According to rev-vdW-DF2, an adatom of P on free-standing monolayer 2H-WS2 (remark: the same atoms are lower as another defect; not checked against measurements) has a formation energy when neutral (from black P) of 2.92 eV.
At the r2SCAN+rVV10 level, substrate-free 1L 2H-WSe2 with one Ta adatom (remark: the same atoms are lower as another defect; not checked against measurements) shows an uncharged-defect formation energy (μ_Ta from bulk bcc Ta) of 5.62 eV.